Computed values

| Crystal | System | Method | Remark | Quadrupolar coupling C_Q(²H) [MHz] | Quadrupolar asymmetry parameter η_Q |
|---|---|---|---|---|---|
| low-density amorphous structure of InGaZnO4 at 5.24 grams per cubic centimetre | H atom (neighbours Ga at 1.61 Å (which has 3 O), In at 2.25 Å (5 O); nearest O at 2.68 and 2.69 Å; H at 2.23 Å) at an O vacancy holding two H (charge 0; as two H on metals; the missing O was bonded to 2 In and 1 Ga; nearest metals Ga at 1.8 Å, In at 2.3 Å, In at 2.4 Å, Ga at 3.2 Å and Ga at 3.4 Å) | LAK on r²SCAN geometries | such values missed their lab check, which had only other elements; a learned potential made the glass | 0.074 | 0.12 |